amorphous In-Zn mixed oxide with a molar In-to-Zn ratio of 1:5, O atom (bonded to 4 Zn; 3.89 Å from the defect) at interstitial H (charge -1; as H on metal; nearest metals Zn at 1.6 Å, Zn at 1.7 Å, Zn at 2.4 Å, Zn at 2.6 Å and Zn at 3.1 Å) | HSE06 on r2SCAN geometries (remark: such values missed their lab check; a learned potential made the glass; usually not the lowest form at this charge) | ¹⁷O C_Q: 2.99 MHz
a-InGaZnO$_{4}$ (low density, 5.53 g/cc), O atom (bonded to 3 In and 1 Zn; 3.86 Å from the defect) at interstitial H (charge -1; as a hydroxyl; nearest metals In at 2.6 Å, Ga at 2.6 Å, Ga at 3.1 Å, In at 3.3 Å and Ga at 3.4 Å) | r2SCAN (remark: such values missed their lab check; a learned potential made the glass; metals trap two of the electrons, and in HSE06 such forms are almost never as stable as charge +1) | ¹⁷O C_Q: 3.65 MHz | quadrupolar asymmetry: 0.44
amorphous In-Zn mixed oxide with a molar In-to-Zn ratio of 5:1, O atom (bonded to 3 In and 1 Zn; 3.18 Å from the defect) at an O vacancy (charge 0; the missing O was bonded to 4 In; nearest metals In at 1.8 Å, In at 2.0 Å, In at 2.8 Å, In at 2.8 Å and In at 3.7 Å) | r2SCAN (remark: such values missed their lab check; a learned potential made the glass; the structure isn't a minimum in HSE06; it may ionize in a larger cell; includes a lasting rearrangement of the glass) | ¹⁷O C_Q: -2.80 MHz | quadrupolar asymmetry: 0.82
non-crystalline In–Ga–Zn oxide with [In]:[Ga]:[Zn] = 4:2:3, O atom (bonded to 3 In; 3.93 Å from the defect) at interstitial H (charge -1; as a hydroxyl; nearest metals In at 2.3 Å, Zn at 2.5 Å, In at 2.6 Å, Zn at 2.8 Å and In at 2.9 Å) | LAK on r2SCAN geometries (remark: such values missed their lab check; a learned potential made the glass; metals trap two of the electrons, and in HSE06 such forms are almost never as stable as charge +1; includes a lasting rearrangement of the glass) | ¹⁷O C_Q: 3.36 MHz